crystal & case & theory & remark & result \\
\hline
Ge dangling bond backed by Si_2Ge, with added F, in the interface region of SiO$_{2}$ on a strain-relaxed Si$_{0.5}$Ge$_{0.5}$(001) substrate & 0.6 Å into the Si0.5Ge0.5 from interface 2 & HSE & one site in one model; the site was built around H, so may be tight; a lower structure may be missing; not checked against measurements & energy required to remove the F atom to a free neutral atom at fixed defect charge 0 4.59 eV; binding energy relative to an isolated F atom (positive if bound) with the Fermi level at the valence band maximum of Si$_{0.5}$Ge$_{0.5}$ 4.59 eV; energy gain on capture of a neutral F atom from vacuum (Fermi level at the centre of the Si$_{0.5}$Ge$_{0.5}$ gap, positive if exothermic) 4.59 eV; E$_{b}$ vs. free F atom (E$_{F}$ = E$_{c}$ of Si$_{0.5}$Ge$_{0.5}$, > 0 if bound) 4.15 eV \\
defect complex of N_O and F near the interface of amorphous SiO$_{2}$ on amorphous InGaZnO$_{4}$ & 3.0 Å into the amorphous InGaZnO4 from interface 1 & HISS & one site in one model; includes a wider rearrangement of the stack; an unsure charge correction; its depth differs with its charge; not checked against measurements & energy required to remove the F atom to a free atom, with the Fermi level at midgap of amorphous InGaZnO$_{4}$ 2.96 eV \\
V_O + F near the interface of o-Hf$_{0.5}$Zr$_{0.5}$O$_{2}$(100) on amorphous SiO$_{2}$ & 0.7 Å into the orthorhombic Hf0.5Zr0.5O2 from interface 1 & r²SCAN & one site in one model; a lower state of another sort isn't counted; not checked against measurements & binding energy (positive if bound) relative to a free F atom (Fermi level at the VBM of orthorhombic Hf0.5Zr0.5O2) 3.51 eV; binding energy (positive if bound) relative to a free F atom (Fermi level at mid-gap of orthorhombic Hf0.5Zr0.5O2) 5.73 eV \\
C on Si's site with added F near the interface of nitrided SiO2 on the polar faces of 4H-SiC & 3.2 Å into the 4H-SiC from interface 1, the Si face, (0001), of 4H-SiC against nitrided SiO2 & r²SCAN & one site in one model; not checked against measurements & energy required to remove the F atom to a free neutral atom at fixed defect charge 0 1.97 eV; energy required to remove the F atom to a free neutral atom at fixed defect charge -1 2.05 eV; energy released on binding a free F atom with the Fermi level in the middle of the 4H-SiC band gap 1.97 eV; BE w.r.t. free F atom (positive = bound, E$_{F}$ at 4H-SiC CB edge) 2.05 eV \\
defect complex of Al_Ga and F near the interface of amorphous HfO$_{2}$ on amorphous InGaZnO$_{4}$ & 6.4 Å into the amorphous InGaZnO4 from interface 1 & HISS & one site in one model; not checked against measurements & energy required to remove the F atom to a free atom, with the Fermi level at the VBM of amorphous InGaZnO$_{4}$ 0.53 eV; energy required to remove the F atom to a free atom, with the Fermi level at midgap of amorphous InGaZnO$_{4}$ 2.30 eV; energy gain on capture of a free F atom (positive if bound), Fermi level at the a-InGaZnO$_{4}$ conduction band minimum 4.08 eV \\
V_O + F near the interface of o-HfO$_{2}$(100) on amorphous SiO$_{2}$ & 0.7 Å into the orthorhombic HfO2 from interface 1 & r²SCAN & one site in one model; a lower state of another sort isn't counted; not checked against measurements & binding energy (positive if bound) relative to a free F atom (Fermi level at the VBM of orthorhombic HfO2) 3.65 eV; binding energy (positive if bound) relative to a free F atom (Fermi level at mid-gap of orthorhombic HfO2) 6.09 eV \\
an O vacancy with added F near the interface of Al2O3 on Al0.25Ga0.75N(0001) & 1.1 Å into the amorphous Al2O3 from interface 2, the N face, (000-1), of Al0.25Ga0.75N against Al2O3 & HSE & one site in one model; the defect moves or rebonds away from this site; not checked against measurements & energy required to remove the F atom to a free neutral atom at fixed defect charge +1 7.07 eV; energy gain on capture of a neutral F atom from vacuum (Fermi level at the centre of the Al$_{0.25}$Ga$_{0.75}$N gap, positive if exothermic) 6.73 eV; E$_{b}$ vs. free F atom (E$_{F}$ = E$_{c}$ of Al$_{0.25}$Ga$_{0.75}$N, > 0 if bound) 4.88 eV \\
F-decorated V_O near the interface of amorphous Al$_{2}$O$_{3}$ on SnO(001) & 2.7 Å into the SnO from interface 1 & HISS & one site in one model; includes a wider rearrangement of the stack; a lower state of another sort isn't counted; not checked against measurements & binding energy relative to an isolated F atom (positive if bound) with the Fermi level at the valence band maximum of SnO 3.03 eV; energy gain on capture of a neutral F atom from vacuum (Fermi level at the centre of the SnO gap, positive if exothermic) 3.23 eV; E$_{b}$ vs. free F atom (E$_{F}$ = E$_{c}$ of SnO, > 0 if bound) 3.43 eV \\
silicon dangling bond back-bonded to three O atoms with an F atom added, near the interface of SiO$_{2}$ on silicon(110) (model 2) & 3.5 Å into the amorphous SiO2 from interface 1 & HSE & one site in one model; the site was built around H, so may be tight; a lower structure may be missing; not checked against measurements & energy required to remove the F atom to a free neutral atom at fixed defect charge 0 6.61 eV; fluorine binding energy referenced to the free atom for a Fermi level at the silicon valence band edge (positive when bound) 5.90 eV; F detachment energy to a free atom (electron chemical potential at Si midgap, positive if bound) 6.46 eV; binding energy relative to an isolated F atom with the Fermi level at the Si conduction band minimum (positive = bound) 6.61 eV \\
near-interfacial V_O defect with one F atom added, a-ZrO$_{2}$ on a-Al$_{2}$O$_{3}$ & 1.9 Å into the amorphous Al2O3 from interface 1 & HISS & one site in one model; includes a wider rearrangement of the stack; not checked against measurements & energy required to remove the F atom to a free neutral atom at fixed defect charge +1 7.73 eV; energy gain on capture of a free F atom (positive if bound), Fermi level at the a-ZrO$_{2}$ conduction band minimum 5.47 eV \\
V_O + F near the interface of o-Hf$_{0.5}$Zr$_{0.5}$O$_{2}$(100) on amorphous Al$_{2}$O$_{3}$ & 0.7 Å into the amorphous Al2O3 from interface 1 & HISS & one site in one model; a lower structure may be missing; not checked against measurements & binding energy (positive if bound) relative to a free F atom (Fermi level at the VBM of orthorhombic Hf0.5Zr0.5O2) 1.94 eV; binding energy (positive if bound) relative to a free F atom (Fermi level at mid-gap of orthorhombic Hf0.5Zr0.5O2) 5.17 eV \\
an As dangling bond (backed by two Ga and one As) with added F near the interface of Al2O3 on As-terminated GaAs(001) & 1.2 Å into the GaAs from interface 2, the lower As-terminated (001) face of GaAs against Al2O3 & r²SCAN & one site in one model; the site was built around H, so may be tight; a lower structure may be missing; the passivant doesn't stay bonded at the defect; the defect moves or rebonds away from this site; not checked against measurements & energy required to remove the F atom to a free neutral atom at fixed defect charge -1 3.76 eV; binding energy relative to an isolated F atom (positive if bound) with the Fermi level at the valence band maximum of GaAs 4.14 eV \\